diamond cubic Si, B–Ga defect pair (B$_{\mathrm{Si}}$–Ga$_{\mathrm{Si}}$), net magnetization 0 μB (q = 0), 1 μB (q = -1) / HSE06 hybrid DFT (remark: the spin is unsure) / generalized coordinate change ΔQ, charge states 0/-1: 4.04 amu^½ Å / largest atomic displacement between the 0 and -1 charge states: 0.45 Å